We ran DFT-r2SCAN on the Lu3Bi–alumina interface (remark: a learned potential made the glass; this method failed a lab check: effective work function on HfO₂) and found that its effective work function of the metal on the dielectric is 3.29 eV.

When the tetragonal cadmium diarsenide (100)/hexagonal boron nitride (0001) interface is calculated with r2SCAN+rVV10 with HSE06 band edges, the valence-band edge of CdAs2 above that of BN is 2.65 eV and the conduction-band edge of CdAs2 above that of BN is -1.96 eV.

We ran r2SCAN+rVV10 with HSE06 band edges on R-3m GeSb2Te4(0001) on I4/mcm KInTe2(110), fit 2 and found that its valence-band edge of GeSb2Te4 above that of KInTe2 is -0.0932 eV and its conduction-band edge of GeSb2Te4 above that of KInTe2 is -1.48 eV.

When cementite-type Cr3C(010) on an antifluorite beryllium carbide (111) substrate is calculated with r2SCAN+rVV10 (remark: this method failed a lab check: work of separation), the separation work is 3.34 J m⁻².